Simulation summary

PBE+D3(BJ) gives the HgZnBiBr(11-20) surface (P3m1, No. 156) (7.0 Å thick film) (remark: doubtful: it includes the strain energy of another functional's geometry) a γ_surf of 0.20 J m-2.
DFT (r2SCAN) gives the Ga4P2AsSb(11-20) surface (R3m, No. 160) (10.2 Å thick film) a γ_surf of 0.63 J m-2.
DFT (r2SCAN) gives the Re2C(10-10) surface (P63/mmc, No. 194) (7.4 Å thick film) a γ_surf of 3.82 J m-2.
DFT (PBEsol) gives the Zr2N(100) surface (P42/mnm, No. 136) (10.7 Å thick film) a γ_surf of 2.62 J m-2.